Calculated properties

Ag3 O8 Pd1 Sc3 (C2/m), Cd dopant on an Ag site (Cd_Ag) (site 2 of 2), 1 of 6 replaced by GGA-PBEsol (remark: doubtful: the moment doesn't fit the electron count, so bands are partly filled on this k-mesh) → net magnetic moment of the simulation cell (spin only) 0.698 Bohr magnetons, highest spin moment of any atom 0.185 Bohr magnetons
Ir1 Mo3 Nb4 (Pmmm) by GGA-PBEsol → electronic DOS in a window of about ±0.4 eV centered on the Fermi energy 0.615 states/eV per atom
Hf7TiC8 (C2/m), Nb substituting for Hf (site 4 of 4), 1 in 14 by r²SCAN → a-axis lattice constant 11.26 Å, unit cell dimension b 6.498 Å, lattice constant c 5.628 Å, doped-site bond distance d_avg, averaged over the 6 nearest neighbours 2.266 Å, ΔV/V (per-atom volumes) -0.755 %
Y2Cu2GeSn (P3m1), neutral Y vacancy (site 1 of 2), 24-atom cell by BEEF-vdW → electronic DOS in a window of about ±0.4 eV centered on the Fermi energy 0.395 states/eV per atom
Mn2 Si1 V1 (F4̄3m) by RPA@PBEsol (remark: doubtful: it includes the strain energy of another functional's geometry) → mixing energy relative to Mn₃Si and V₃Si in the Fm3̄m structure 132.3 meV per atom
(001) As1 Co1 Te1 surface (P2₁3), slab thickness = 5.9 Å by r²SCAN → specific surface energy 0.78 J/m2
(010) ordered Hf₀.₅Zr₁.₅S₃ surface (C2/m), slab thickness = 5.3 Å by SevenNet-l3i5 (machine-learned potential) → specific surface energy 0.52 J/m2
Ag6 La5 Sr1, (010)-oriented film, t_film ≈ 8 Å, surface ∥ parent {110}_cubic, outermost Ag → Cu by HSE → E_vac − EF 2.72 eV
Hg3 Pb1 Te4 (P4̄3m), Sb dopant on a Pb site (Sb_Pb), 1 of 4 replaced by r2SCAN+SOC (remark: doubtful: it includes the strain energy of another functional's geometry) → substitutional energy 1.07 eV
Al2 Cu1 Rh1 (Fm3̄m), neutral Rh vacancy (V_Rh), relative to the pure elements, supercell of 32 atoms by DFT-LDA (remark: doubtful: it includes the strain energy of another functional's geometry) → formation energy E_f 2.22 eV
SnHfNb2S8 (P2/m), neutral S vacancy (next to 1 Hf and 2 Nb), 24-atom cell, from the pure elements by r2SCAN+D3(BJ) → formation energy E_f 2.94 eV
C2 Ga1 Zn1 Zr4 (P6̄m2) by DFT-LDA (remark: doubtful: it includes the strain energy of another functional's geometry) → heat of formation -0.66 eV per atom
Al2TaNbO8 (P2) by HSE → onset of the high-absorption region (α ≥ 10/μm) 5.308 eV, optical reflectivity at a wavelength of 589 nm 12.77 %, n(589 nm) 2.112, extinction coefficient at 589 nm 0.000, n(193 nm) 2.771, extinction coefficient at 193 nm 0.894
Cs3 F7 Mn1 (P4/mbm), K dopant on a Cs site (K_Cs) (10-fold site), 1 of 12 replaced by r2SCAN+rVV10 → calculated largest energy gap near the Fermi level 2.682 eV, calculated gap between the highest occupied and lowest unoccupied levels 2.682 eV
Cu2SnTe3 (Cm), Li substituting for Sn, 1 in 5 by HSE → electronic DOS in a window of about ±0.4 eV centered on the Fermi energy 0.287 states/eV per atom
O4 Sc2 Sr1 (Cmcm) by HSE → calculated E_gap 4.44 eV